- ZrTiPt2Si2 (R3m, #160): DFT-HSE06 E_f -1.15 eV atom⁻¹